DFT results

With HSE06+D3(BJ), we obtain for Hf2SiPTe2 (P-4m2) a lowest zone-centre optic mode frequency (negative when imaginary) of 67.62 cm^-1. With DFT (PBEsol), we obtain for ZnMgTe2 (R3m) a lowest zone-centre optic mode frequency (negative when imaginary) of 37.11 cm^-1, an average κL at 300 K of 8.304 W/(m K), a lattice thermal conductivity perpendicular to the c axis at 300 K of 8.644 W/(m K), a κL along the c axis at 300 K of 7.623 W/(m K) and an average lattice thermal conductivity of the isotopically pure crystal at 300 K of 8.541 W/(m K). With PET-OMat-S (machine-learned potential), we obtain for InAlSe2 (Pnma) a lowest zone-centre optic mode frequency (negative when imaginary) of 22.35 cm^-1. With HSE06 hybrid DFT, we obtain for Al2Ga2N3P (P3m1) a lowest zone-centre optic mode frequency (negative when imaginary) of 77.07 cm^-1. Calculations on CsRb2I3 (P-3m1) with DFT-LDA yield a lowest zone-centre optic mode frequency (negative when imaginary) of 46.25 cm^-1. With PET-OMat-S (machine-learned potential), we obtain for ZnRh2Ba2 (R-3m) ((0001) in-plane biaxial strain of -1.6%) a lowest zone-centre optic mode frequency (negative when imaginary) of 26.96 cm^-1. With MACE-MPA-0 (machine-learned potential), we obtain for AlIn6As6Sb (R3m) (at the lattice parameters of In6AlP6Sb) a lowest zone-centre optic mode frequency (negative when imaginary) of 18.85 cm^-1. Calculations on Sb3Se2 (R-3m) (-1.2% biaxial strain in the (0001) plane) with DFT-LDA yield a lowest zone-centre optic mode frequency (negative when imaginary) of 47.13 cm^-1. With MACE-MPA-0 (machine-learned potential), we obtain for SrBaTe2 (R-3m) (uniaxial [11-20] strain of +3%, laterally clamped) a lowest zone-centre optic mode frequency (negative when imaginary) of 70.03 cm^-1. Calculations on bismuth niobate (P2/c) (at the lattice parameters of InNbO4) with DFT (PBEsol) yield a lowest zone-centre optic mode frequency (negative when imaginary) of 86.94 cm^-1. Calculations on SbCrF6 (R-3) with DFT (PBEsol) yield a lowest zone-centre optic mode frequency (negative when imaginary) of 91.02 cm^-1. With DFT (PBEsol), we obtain for GaIn6P2As5 (R3m) a lowest zone-centre optic mode frequency (negative when imaginary) of 25.87 cm^-1, an average κL at 300 K of 13.86 W/(m K), a lattice thermal conductivity perpendicular to the c axis at 300 K of 14.54 W/(m K), a κL along the c axis at 300 K of 12.49 W/(m K) and an average lattice thermal conductivity of the isotopically pure crystal at 300 K of 13.89 W/(m K).